## a perfect crystal of bcc Mo, pulled normal to (110) at 0 K with the lateral lattice held and no shear, in its smallest cell, which allows no slip
PBEsol results
remark: not checked against measurements
theoretical tensile strength from the maximum of the normal stress–strain curve: 46.7 GPa